Simulation summary

compound  symmetry  theory  remark  result  expt.
monoclinic ZnRb2GeTe4  C2  r2SCAN meta-GGA  -  formation energy -0.71 eV/atom  -
orthorhombic AlZn3CuTe5  C2221  r2SCAN meta-GGA  -  density 5.47 g/cm³; cohesive energy 2.83 eV/atom  -
tetragonal SnLi4S4  I41/a  r2SCAN meta-GGA  -  calculated least direct gap 2.51 eV  SnLi4S4 (orthorhombic, Pnma): band gap 3.54 eV
monoclinic Mn2NaF7  C2/c  GGA-PBE  -  volume 15.1 Å³/atom  -
cubic LiAsF6  Fm-3m  GGA-PBE  -  bulk modulus 29 GPa  -
orthorhombic CoZrH3  Cmcm  GGA-PBE  -  magnetic moment 0.00 μB/atom  -
monoclinic FeRbCl4  P21/m  r2SCAN+U+rVV10  the magnetic order is undecided  magnetic moment 0.00 μB/atom  -
rhombohedral WNaF7  R3  r2SCAN meta-GGA  -  volume 14.8 Å³/atom  -
hexagonal CuLuS2  P63mc  HSE06 hybrid DFT  -  calculated band gap 2.32 eV  -
orthorhombic Li2CO3  Cmc21  r2SCAN0  -  formation energy -2.03 eV/atom  Li2CO3 (C2/c): formation enthalpy -1215.9 kJ/mol (298 K)
orthorhombic Sc2Si2B  Cmmm  r2SCAN meta-GGA  -  volume 16.2 Å³/atom  -
MnFeB2  Pmc21  r2SCAN meta-GGA  -  formation energy -0.37 eV/atom  -
tetragonal SnIr2LaSi  P4/nmm  GGA-PBE  -  volume 20.2 Å³/atom  -
MgB2H2  P-3m1  GGA-PBE  -  volume 6.9 Å³/atom  -
tetragonal EuLaOF3  P4/nmm  r2SCAN meta-GGA  -  volume 16.2 Å³/atom  -
tetragonal Sc2O6S  P-4  PBE0  -  calculated band gap 6.34 eV  -